Q: What does SCAN0 give for Sb2SnTe4Se in P1 (remark: doubtful: it includes the strain energy of another functional's geometry)?
A: The mixing enthalpy with respect to P1 Sb2SnSe5 and P1 Sb2SnTe5 is -4.655 meV/atom.

Q: What does rev-vdW-DF2 give for Sb2SnTeSe4 in P1?
A: The mixing enthalpy with respect to P1 Sb2SnSe5 and P1 Sb2SnTe5 is 4.988 meV/atom.